Q: What does r2SCAN+rVV10 give for AgScZrSe₄ (Imma, no. 74)?
A: The B/G is 3.60, the longitudinal sound velocity is 4.17 km s⁻¹, the shear sound velocity is 1.88 km s⁻¹, the mean acoustic wave velocity is 2.12 km s⁻¹, the Debye temperature θD is 216 K and the κ_min is 0.52 W m⁻¹ K⁻¹.

Task: estimate the DFT (r2SCAN) result for YZrNi₂P₂ (P6₃/mmc, no. 194) (remark: metallic, and in good metals electrons carry most of the heat).
Answer: B/G 1.79, longitudinal sound velocity 6.56 km s⁻¹, shear sound velocity 3.71 km s⁻¹, mean acoustic wave velocity 4.13 km s⁻¹, Debye temperature θD 490 K and κ_min 1.2 W m⁻¹ K⁻¹

Q: What does r2SCAN+U give for InAlCrF₆ (C2, no. 5)?
A: The B/G is 2.84, the longitudinal sound velocity is 3.82 km s⁻¹, the shear sound velocity is 1.87 km s⁻¹, the mean acoustic wave velocity is 2.10 km s⁻¹, the Debye temperature θD is 248 K and the κ_min is 0.66 W m⁻¹ K⁻¹.

Q: What does DFT (r2SCAN) give for CrFe3As4 (Pm) (remark: metallic, and in good metals electrons carry most of the heat)?
A: The B/G is 1.14, the longitudinal sound velocity is 4.71 km s⁻¹, the shear sound velocity is 3.00 km s⁻¹, the mean acoustic wave velocity is 3.30 km s⁻¹, the Debye temperature θD is 399 K and the κ_min is 0.99 W m⁻¹ K⁻¹.